## an N vacancy near the interface of Si3N4 on GaN(1-100), 1.3 Å into the amorphous Si3N4 from interface 2, at a site bonded to 3 Si
r2SCAN results
remark: one site in one model; shallow levels aren't counted; the defect moves or rebonds away from this site
preferred charge state in the p-type limit (Fermi level at the GaN VBM): 3 e
q (E_F at GaN CBM): 1 e

## interstitial hydrogen close to the interface between Al₂SiO₅ and GaN(0001), 3.3 Å into amorphous Al₂SiO₅ from interface 2, N face (0001̄) of GaN against Al₂SiO₅, bonded to 1 O at charge +1 and to 2 Al at charge -1
HSE06 results
remark: one site in one model; shallow levels aren't counted; includes a wider rearrangement of the stack
preferred charge state in the p-type limit (Fermi level at the GaN VBM): 1 e
q (E_F at GaN CBM): -1 e

## complex of one oxygen vacancy and 2 hydrogen atoms near the interface of SiO₂ on GaN(11̄00), in the amorphous SiO₂, 0.7 Å away from interface 1
r2SCAN results
remark: one site in one model; shallow levels aren't counted; includes a wider rearrangement of the stack
preferred charge state in the p-type limit (Fermi level at the GaN VBM): 2 e
q (E_F at GaN CBM): 0.00 e

## a Ga vacancy with added H near the interface of Al2O3 on GaN(0001), 3.4 Å into the GaN from interface 1, the Ga face, (0001), of GaN against Al2O3
r2SCAN results
remark: one site in one model; shallow levels aren't counted; the defect moves or rebonds away from this site; includes a wider rearrangement of the stack
preferred charge state in the p-type limit (Fermi level at the GaN VBM): 4 e
q (E_F at GaN CBM): -2 e

## near-interface V_Al in a pseudomorphic Al₀.₂₅Ga₀.₇₅N/GaN(0001) heterostructure, 1.0 Å into Al₀.₂₅Ga₀.₇₅N from interface 2, the N-polarity (0001̄) surface of GaN adjoining Al₀.₂₅Ga₀.₇₅N, 4 N first neighbours
HSE06 results
remark: one site in one model; shallow levels aren't counted; the defect moves or rebonds away from this site
preferred charge state in the p-type limit (Fermi level at the GaN VBM): 4 e
q (E_F at GaN CBM): -3 e